Formula, Case, Theory, Remark, Length of the new Mn-S bond in the product [Å]
"silanol-terminated SiO2(101) in the α-cristobalite structure, α_OH = 4.9 OH/nm² (single silanols only)", "reaction O-Mn(C5H5)* + H2S → O-Mn(SH)* + CpH (co-reactant's ligand exchange; following O-H* + MnCp2 → O-Mn(C5H5)* + CpH; the grafted Mn is bonded to one O and one OH of the surface), cell cross-section 1.63 nm² parallel to the surface", r2SCAN+rVV10, the reference surface isn't in its lowest form; the reference surface relaxed to a lower form, 2.31